- SnSi₅Ge₆ (Pmm2, No. 25): GFN1-xTB (tight binding) (remark: doubtful: the gap is so narrow that the bands may be inverted) hole effective mass (harmonic mean over directions) 0.307 m_0
- γ-Si₃N₄, (001) plane strained biaxially by -0.75%: DFT-PBEsol (remark: doubtful) hole effective mass (harmonic mean over directions) 0.767 m_0
- ScTaO₄ (P4̄m2, No. 115): DFT (r2SCAN) hole effective mass (harmonic mean over directions) 1.152 m_0
- CdMnSe₂ (Cm, No. 8), (010) plane strained biaxially by -0.8%: DFT (LDA) (remark: doubtful) hole effective mass (harmonic mean over directions) 0.539 m_0
- In₂GaAlO₆ (P6̄m2, No. 187), (0001) plane strained biaxially by -2.25%: WC (remark: doubtful) hole effective mass (harmonic mean over directions) 2.068 m_0
- HfO₂ (Pca2₁, No. 29), +0.8% [010] uniaxial strain: SCAN hole effective mass (harmonic mean over directions) 1.856 m_0
- MgZnSn₄O₁₀ (Amm2, No. 38), (001) plane strained biaxially by -2%: DFT (r2SCAN) (remark: doubtful) hole effective mass (harmonic mean over directions) 1.475 m_0
- ZrSnS₃Se (P3m1, No. 156): rev-vdW-DF2 hole effective mass (harmonic mean over directions) 0.312 m_0
- GeTiO₄ (F4̄3m, No. 216): DFT-PBEsol (remark: doubtful) hole effective mass (harmonic mean over directions) 2.266 m_0
- TlInSeTe (Ima2), -1% biaxial strain in the (010) plane: DFT-PBEsol (remark: doubtful: the gap is so narrow that the bands may be inverted) hole effective mass (harmonic mean over directions) 0.308 m_0
- TiO2 (Pnma): DFT-PBEsol (remark: doubtful) hole effective mass (harmonic mean over directions) 2.432 m_0; vs measured: TiO2 (anatase, I41/amd): hole mass 0.8 m_e (298 K)
- BaSrHf2O6 (Imm2): DFT-PBEsol (remark: doubtful) hole effective mass (harmonic mean over directions) 2.070 m_0
- Hf3Ti3N4O6 (Cm), +2.4% biaxial strain in the (001) plane: DFT-PBEsol (remark: doubtful) hole effective mass (harmonic mean over directions) 0.951 m_0
- YNbO4 (P-4m2): DFT-PBEsol (remark: doubtful) hole effective mass (harmonic mean over directions) 1.367 m_0
- SiGe₃O₈ (Immm, No. 71), (001) plane strained biaxially by -2%: DFT (LDA) hole effective mass (harmonic mean over directions) 1.235 m_0, energy relative to the unstrained structure 19.57 meV per atom, average in-plane stress (tensile positive) -17.70 GPa
- SrCaHf₂O₆ (I4̄2m, No. 121): DFT-PBEsol hole effective mass (harmonic mean over directions) 0.937 m_0